Compound	Symmetry	Theory	Reflectivity at 589 nm [%]	Optical constant n at 589 nm	Optical constant k at λ = 589 nm	Optical constant n at 193 nm	Optical constant k at λ = 193 nm
cubic NiSeO	P2_13, no. 198	BEEF-vdW	50.45	2.521	2.820	1.925	0.910